| Compound | Space group | System | Theory | Remark | Result |
|---|---|---|---|---|---|
| reaction TaH(Cp)* → TaH* + (Cp)* on Si-terminated TaSi2(10-12) | - | - | rev-vdW-DF2 | this method missed its lab check | forward activation barrier from the adsorbed reactant 2.91 eV |
| N occupying the oxygen site in a-InGaZnO₄ | - | mean over 6 sites with 1 In + 2 Ga + 1 Zn around the defect's anion, Fermi level at the conduction band minimum, against ½N2 and ½O2 | HSE06 | a learned potential made the glass; not checked against measurements, and a related check on crystals missed | formation energy in charge state -1 3.73 eV |
| alpha-quartz SiO2 | P3221 | vacancy of O, charge +1, spin 1/2, about C1 symmetry, nucleus: Si with 3 O at 1.62 Å, with the most spin | HSE06 | this charge is never the stable one | net spin within the atom's Voronoi cell 0.725 electrons; s contribution to the site's PAW-sphere spin magnetisation 0.127 electrons; integrated p spin density inside the atomic PAW sphere 0.163 electrons; integrated d spin density inside the atomic PAW sphere 0.020 electrons |
| nickel monosilicide | Pnma, No. 62 | fluorine trapped by the nickel vacancy, F next to 2 Si, including the vacancy's formation, F taken from HF with release of H2, removed Ni referred to the pure element | RPBE on rescaled r2SCAN geometries | not checked against measurements | heat of solution without zero-point correction 3.74 eV; impurity solution energy after r2SCAN zero-point correction 3.68 eV |
| bare Ru(0001) | - | ordered monolayer of the alcohol C4H10O (R-OH → RO* + ½ H2, R = butyl), 3.97 molecules per nm², 1 per cell | rev-vdW-DF2 | this kind of calculation missed its lab check; such tilts were far too large | chain tilt angle from the surface normal 43 degrees |
| a-TiO₂ (4.1 OH/nm²) | - | reaction O-H* + Ru(cymene)(chd) → O-Ru(chd)(cymene·H)* (Ru(cymene)(chd) = (1,3-cyclohexadiene)(p-cymene)ruthenium), 1.46 nm² cell | rev-vdW-DF2//r2SCAN+rVV10 | r2SCAN+rVV10 missed its lab check on barriers; a lower path may exist; one patch of a glass that a learned potential made | surface reaction barrier starting from the adsorbed state 1.52 eV; ΔE_TS (vs. separated reactants) 0.39 eV |
| transition state in the aqueous cleavage of the Ge-H bond of GeH2(SiH3)-H (a cluster model of SiGe) by F⁻ | - | 3 further explicit waters, etchant at 1 mol/L, direct path with no adduct; at this point: Ge-F forms, Ge-H breaks and H transfer | ωB97M-V/SMD//B3LYP-D4 | - | Wiberg bond index of the Ge–H bond to the leaving group 0.17; IAO-derived charge of the germanium center 0.61 e; leaving H atom charge (IAO) -0.22 e; Ge-F Wiberg bond order (forming bond) 0.46 |
| Hf₂Ni₃Si₄ | Cmce, No. 64 | r2SCAN structure, axes a < c < b | LAK + Boltzmann transport with a constant mean free path | the same calculation in r2SCAN missed its lab check; a component's sign depends on the scattering that is assumed; so anisotropic that a polycrystal's value can lie far from the mean | ordinary Hall coefficient for B ∥ a and ω_cτ ≪ 1 at 295 K (R_H < 0 for electrons) 8.84 ×10⁻¹⁰ m³/C; 295 K ordinary Hall coeff. (low field, B along b, − for electrons, + for holes) 2.28 ×10⁻¹⁰ m³/C; low-field ordinary Hall coefficient R_H at 295 K for B ∥ c -1.62 ×10⁻¹⁰ m³/C; ordinary Hall coefficient R_0 in the weak-field limit at 295 K, averaged over directions (negative for electron-like carriers) 3.17 ×10⁻¹⁰ m³/C |
| elemental silicon | Fd3̄m, No. 227 | Mg_Si at the 90° Shockley partial, Burgers vector 1/6⟨112⟩, line along ⟨110⟩, glide plane (111), core structure: glide set, with the double-period reconstruction, one defect per 15.4 Å of line | HSE06 on r2SCAN geometries | not checked against measurements | ε(0/-1) − E_VBM in the bulk 0.45 eV; ε(-1/-2) − E_VBM in the bulk 0.81 eV |
| anatase TiO2 with 1 La for Ti and 1 interstitial Li in 8 formula units | - | lowest arrangement found, stress-free, space group P1, the ideal anatase cell's axes a ≤ b, single domain at 0 K and fixed strain | PBEsol | the same calculation in r2SCAN+rVV10 missed its lab check; the cell is polar, so this may be a frozen ferroelectric's response | large-signal permittivity along b over ±1 MV/cm 55.4; ΔP_b at 1 MV/cm (stiffer polarity) 4.33 μC cm⁻²; charged energy density for a b-axis field of 1 MV/cm with the dielectrically stiffer polarity 2.10 J/cm³; field-induced polarization at 1 MV/cm along b in the softer sense 5.30 μC cm⁻²; energy-storage density W at E = 1 MV/cm (E ∥ b, softer polarity) 2.72 J/cm³ |
| w-Al₀.₇₅Sc₀.₂₅N with 6.25% Hf and 2.08% compensating vacancies on the cation sublattice | - | (0001) film at 0% biaxial strain, one quasi-random Al32Sc12Hf3N48 cell | PBEsol | the same calculation in r2SCAN+rVV10 missed its lab check | kt2 (electromechanical coupling) 23.8 % |
| chlorine-passivated Si₀.₅Ge₀.₅(100)-(2×1) surface with a single Cl on every dimer atom | - | reaction Cl* + SiH4 → H* + SiH3Cl, 1.22 nm² cell | HSE06-D3(BJ)//r2SCAN+rVV10 | not checked against measurements; one random arrangement of the alloy | ΔE_rxn (separated reactants → adsorbed products) -0.26 eV; energy of the separated products relative to the separated reactants -0.19 eV |
| monoclinic hafnium(IV) oxide | - | B_Hf, charge 0, spin 1/2, about C1 symmetry, nucleus: Hf with 7 O at 2.03 to 2.25 Å, 4.22 Å from the atom with the most spin | HSE06 | the isotropic part lacks core polarization | ¹⁷⁷Hf HFC principal value A_ii (lowest in magnitude) 25.9 MHz; principal component of A(¹⁷⁷Hf) with the second-largest magnitude 26.1 MHz; hafnium-177 hyperfine interaction tensor eigenvalue farthest from zero 40.8 MHz |
| Mo(110)/wz-Al₀.₆₇Sc₀.₃₃N(0001)/Mo(110) heterostructure under short-circuit conditions | - | 8 cation planes thick, ordered alloy with zigzag chains of the rarer cation, bcc Mo strained to fit the film, abrupt single-domain model, with 1 N added for each outermost cation at its top interface, polarized away from the top interface, planes counted from the interface that the polarization points away from | r2SCAN+rVV10 | not checked against measurements; an electrode reconstructed | out-of-plane polar off-centering of cations relative to anions in cation plane 1 0.43 angstrom; out-of-plane polar off-centering of cations relative to anions in cation plane 2 0.48 angstrom; out-of-plane polar off-centering of cations relative to anions in cation plane 3 0.48 angstrom; out-of-plane polar off-centering of cations relative to anions in cation plane 4 0.48 angstrom; out-of-plane polar off-centering of cations relative to anions in cation plane 5 0.48 angstrom; out-of-plane polar off-centering of cations relative to anions in cation plane 6 0.48 angstrom |
| an isolated pair of neutral Ne atoms | - | lowest electronic state found, spin-unrestricted | scalar-relativistic Hartree-Fock | unlike r2SCAN's | net unpaired electron count at an internuclear distance of 0.125 Å 2; net unpaired electron count at an internuclear distance of 0.45 Å 2; net unpaired electron count at an internuclear distance of 0.5 Å 2; net unpaired electron count at an internuclear distance of 0.9 Å 0.00 |
| 2×1-reconstructed clean Ge(001) | - | reaction PH3(g) → PH2* + H* (dissociative adsorption) at the two atoms of one dimer (bare Ge and bare Ge), 2.56 nm² cell | r2SCAN+rVV10 | - | product-state bond length of the newly formed P–Ge bond 2.34 angstrom; product-state bond length of the newly formed H–Ge bond 1.54 angstrom |